At the DD-PBE0 on HSE06 geometries level, a substitutional molybdenum impurity at the indium site in c-In₂O₃ (charge +1, spin 1, on the In site with 6 O at a mean 2.19 Å, about C2 symmetry, nucleus: Mo with 6 O at 2.01 to 2.16 Å, part of the defect and with the most spin) (remark: transition-metal guests' couplings missed their lab check; the orbital term is left out, and may be large) shows an isotropic ⁹⁵Mo hyperfine coupling a of 86.6 MHz and an axial ⁹⁵Mo hyperfine coupling b (A∥ = a + 2b) of -9.63 MHz.